Calculated properties

Crystal & Space group & Functional & Result \\
\hline
Rb2SnCl4F2 & C2/m & r²SCAN+rVV10 & average atomic basin volume of rubidium from Bader analysis 26.6 Å³; average atomic basin volume of tin from Bader analysis 11.2 Å³; average atomic basin volume of chlorine from Bader analysis 30.1 Å³; average atomic basin volume of fluorine from Bader analysis 17.1 Å³ \\
Cu15Al4Sn & P4/mmm & DFT-r2SCAN & Cu 3d partial density of states at the Fermi level per eV per Cu atom 0.082; Al 3p partial density of states at the Fermi level per eV per Al atom 0.46; Sn 5s partial density of states at the Fermi level per eV per Sn atom 0.057; Sn 5p partial density of states at the Fermi level per eV per Sn atom 0.44 \\
Bi2FeAlO6 & R3 & DFT-HSE06 & largest unsigned sphere-projected magnetic moment among iron sites 3.99 μ_B; largest unsigned sphere-projected magnetic moment among oxygen sites 0.13 μ_B \\
Ca3LaAu4 & Im-3m & DFT-r2SCAN & unscreened free-electron (Drude) plasma energy 5.45 eV; lowest plasmon excitation energy 2.54 eV; optical transparency window width ΔE above the plasmon 0.00 eV; LSPR quality factor −ε′/ε″ (λ = 633 nm) 0.99; percentage of solar radiation absorbed by an opaque slab 33 %; daylight transmittance of a 10 nm film 60 % \\
MgRuIrSi & F-43m & DFT-r2SCAN & imaginary part of the dielectric constant due to interband transitions at 3 eV 10; imaginary part of the dielectric constant due to interband transitions at 5 eV 8.1 \\
Sr6Al7O16F & I-42d & DFT-r2SCAN & effective hole mass parallel to the ab plane 24 mₑ; hole effective mass along c 44 mₑ \\
PSe & P21/c & r²SCAN+rVV10 & smallest phosphorus–phosphorus separation d_min 2.20 Å; shortest P–Se bond length 2.26 Å \\
SrAg2ZrF8 & Pmmm & r²SCAN shifted to the HSE06 gap & index of refraction for a-polarized light (589 nm) 1.60; refractive index for 589 nm light polarised parallel to the b-axis 1.62; refractive index along the c axis at 589 nm 1.61 \\